First-principles data

Crystal & Symmetry & Case & Theory & Remark & Relaxed work of separation W_sep (both surfaces combined) [J m-2] \\
\hline
Co & P6₃/mmc, #194 & decohesion at a (0001) layer of magnesium atoms substituting for cobalt, 4.78 Mg per nm² or 1 per 4 primitive cells of the plane, neutral cell, cut between atomic planes 1.98 Å apart & RPBE on rescaled PBEsol geometries & not checked against measurements & 2.87 \\